{"compound": "GeSb2S4", "space_group": "R3m, rhombohedral", "system": "uniaxial strain ∥ [0001]: -1%", "method": "LDA", "atomic volume [Å3/atom]": 21}
{"compound": "wurtzite tin monocarbide", "method": "PBEsol", "atomic volume [Å3/atom]": 16}